{"compound": "gaseous Mn(C5Me5)2", "method": "ωB97M(2)//PBE0-D3(BJ)", "energy of the sextet relative to the doublet [kJ/mol]": 173.7}